Calculated properties

r2SCAN meta-GGA gives intermetallic Y2Ir2Cu (Immm, orthorhombic) an interband contribution to ε_2 at 3 eV of 15 and an interband contribution to ε_2 at 5 eV of 8.3.

r2SCAN meta-GGA predicts that intermetallic YAg2Zn3 (P6/mmm, hexagonal) has an interband contribution to ε_2 at 0.5 eV of 134, an interband contribution to ε_2 at 0.75 eV of 46, an interband contribution to ε_2 at 1 eV of 22, an interband contribution to ε_2 at 1.25 eV of 15, an interband contribution to ε_2 at 1.5 eV of 14 and an interband contribution to ε_2 at 2 eV of 8.9.

r²SCAN+rVV10 gives Y3Bi2S (P-3m1) an interband contribution to ε_2 at 0.5 eV of 3.1, an interband contribution to ε_2 at 0.75 eV of 21, an interband contribution to ε_2 at 1 eV of 16, an interband contribution to ε_2 at 1.25 eV of 7.9, an interband contribution to ε_2 at 1.5 eV of 6.6 and an interband contribution to ε_2 at 2 eV of 11.

r2SCAN meta-GGA gives SnHf4C2P (P-6m2, hexagonal) an interband contribution to ε_2 at 3 eV of 11 and an interband contribution to ε_2 at 5 eV of 11.

r2SCAN meta-GGA gives intermetallic Ca3Ni2Sn3 (C2/m, monoclinic) an interband contribution to ε_2 at 0.5 eV of 54, an interband contribution to ε_2 at 0.75 eV of 44, an interband contribution to ε_2 at 1 eV of 28, an interband contribution to ε_2 at 1.25 eV of 22, an interband contribution to ε_2 at 1.5 eV of 17 and an interband contribution to ε_2 at 2 eV of 11.

r2SCAN meta-GGA predicts that the titanium tantalum germanide Ti4Ta2Ge5 (Ibam, orthorhombic) has an interband contribution to ε_2 at 3 eV of 14 and an interband contribution to ε_2 at 5 eV of 14.

r2SCAN meta-GGA gives intermetallic Ir2FeAl (Fm-3m, cubic) an interband contribution to ε_2 at 0.5 eV of 8.0, an interband contribution to ε_2 at 0.75 eV of 15, an interband contribution to ε_2 at 1 eV of 16, an interband contribution to ε_2 at 1.25 eV of 15, an interband contribution to ε_2 at 1.5 eV of 16 and an interband contribution to ε_2 at 2 eV of 23.

r2SCAN meta-GGA predicts that the barium palladium nitride BaPdN (P42/mmc, tetragonal) has an interband contribution to ε_2 at 3 eV of 4.2 and an interband contribution to ε_2 at 5 eV of 4.7.

r2SCAN meta-GGA gives intermetallic CrRh5Pd2 (I4/mmm, tetragonal) an interband contribution to ε_2 at 0.5 eV of 174, an interband contribution to ε_2 at 0.75 eV of 102, an interband contribution to ε_2 at 1 eV of 69, an interband contribution to ε_2 at 1.25 eV of 54, an interband contribution to ε_2 at 1.5 eV of 43 and an interband contribution to ε_2 at 2 eV of 33.

r2SCAN meta-GGA gives BaAg4Ga2 (Cmmm) an interband contribution to ε_2 at 3 eV of 7.2 and an interband contribution to ε_2 at 5 eV of 4.5.

r2SCAN meta-GGA gives Al3CuIrRhHf3 (P-6, hexagonal) an interband contribution to ε_2 at 3 eV of 16 and an interband contribution to ε_2 at 5 eV of 11.

r2SCAN meta-GGA gives intermetallic Au5AlBi (P4/mmm, tetragonal) an interband contribution to ε_2 at 3 eV of 8.2 and an interband contribution to ε_2 at 5 eV of 5.5.